First-principles data

amorphous Ga-Zn-O with Ga:Zn = 1:5, Zn atom (bonded to 4 O at 1.95 to 2.04 Å), pristine, quenched model 5 by LAK on r2SCAN geometries (remark: such values missed their lab check; a learned potential made the glass) -> QCC C_Q for Zn-67 -16.7 MHz
amorphous In-Ga-Zn oxide (In:Ga:Zn = 5:1:6), Zn atom (bonded to 5 O at 1.94 to 2.33 Å), defect-free, quenched sample 5 by r2SCAN with semicore states (remark: such values missed their lab check; a learned potential made the glass) -> QCC C_Q for Zn-67 -22.9 MHz